formula	symmetry	system	method	remark	formation energy per atom [eV/atom]	experiment
Ir₂Cu	I4/mcm, tetragonal	-	DFT-PBEsol	-	0.43	-
ordered AlP₀.₂₅As₀.₇₅	Pmm2, orthorhombic	-	DFT-PBE	-	-0.52	-
YCo₃Ni₂	Cmmm, orthorhombic	-	DFT-PBEsol	-	-0.14	-
Sr₃GaN₃	P6₃/m, hexagonal	-	DFT-PBE	doubtful: it includes the strain energy of another functional's geometry	-0.65	-
WGe2	I4/mmm	-	DFT-PBE	doubtful: it includes the strain energy of another functional's geometry	0.08	-
Ga₃Se₂S	Cm, monoclinic	-	DFT (LDA)	doubtful: it includes the strain energy of another functional's geometry	-0.63	-
Hf₃WO₈	P1, triclinic	-	DFT-PBE	-	-3.00	-
SrPbTi2O6	Fm-3m	-	DFT (r2SCAN)	-	-3.03	-
tetragonal tungsten silicide	I4/mmm, tetragonal	-	PW91	-	-0.29	formation enthalpy = -92 kJ/mol, or -0.318 eV/atom (MoSi2-type, C11b, 298 K)
α-cesium tin triiodide	-	-	PET-OMAD-S (machine-learned potential)	-	-1.08	-
Eu3Ni4In4	I-43m	-	PET-OMat-S (machine-learned potential)	-	-0.34	-
GeO2	Pa-3	-	PBEsol+D3	doubtful: it includes the strain energy of another functional's geometry	-1.63	GeO2 (phase not stated): formation enthalpy = -558 kJ/mol (298 K)
NiFe	C2, monoclinic	-	PET-OMat-S (machine-learned potential)	-	-0.01	-
ScSbSeTe2	R3m	sheet, 1 layer	DFT (LDA)	doubtful: it includes the strain energy of another functional's geometry	-0.72	-
HfTiSn₂S₈	C2/m, monoclinic	-	DFT-PBEsol	-	-0.97	-
LaFeSi	P4/nmm, tetragonal	-	DFT (r2SCAN)	-	-0.43	-
W₂MoReS₈	Pmm2, orthorhombic	-	PET-MAD-S 1.6 (machine-learned potential)	doubtful: it includes the strain energy of another functional's geometry	-0.82	-
TiSnO₄	P6₃mc, hexagonal	-	DFT (LDA)	-	-2.27	-
MoMn	Cmmm	-	PET-OMat-S (machine-learned potential)	-	0.10	-
WMoSi4	C2/m	-	DFT (r2SCAN)	doubtful: it includes the strain energy of another functional's geometry	-0.39	-
ZnZr₂NiIn	Cmmm, orthorhombic	-	SevenNet-l3i5 (machine-learned potential)	-	-0.39	-
Sr4Se3S	Pm-3m	-	r²SCAN+D3(BJ)	-	-2.43	-
GaAl₅As₆	Pm, monoclinic	-	DFT-PBEsol	-	-0.41	-
Fe₃W	Fm-3m, cubic	-	DFT-PBEsol	-	0.03	-
Ca₆As₃Br₂Cl	P31m, trigonal	-	DFT-PBE	-	-1.72	-
SnGeBi₄Se₈	Cm, monoclinic	-	rev-vdW-DF2	-	-0.36	-
iridium dioxide (IrO₂)	P4₂/mnm, tetragonal	-	DFT-PBEsol	-	-0.88	formation enthalpy = -242.7 kJ/mol, or -0.8385 eV/atom (298.15 K)
SrMgSe2	P4/mmm	-	DFT-PBEsol	-	-1.52	-
BIn3Sb2As2	Amm2	-	DFT-PBEsol	-	0.16	-
iron tetraboride (FeB₄)	Pnnm, orthorhombic	-	DFT-PBE	-	-0.16	-
titania (TiO₂)	P3₁21, trigonal	-	WC	doubtful: it includes the strain energy of another functional's geometry	-2.98	TiO2 (rutile, P42/mnm): formation enthalpy = -946.01 kJ/mol (298 K)
InSe	R3m	sheet, 1 layer	optB88-vdW	-	-0.46	-